Calculated properties

At the DFT-r2SCAN level, KBiO₂ (C2/c) shows a magnetization M of 0.00 μB per atom.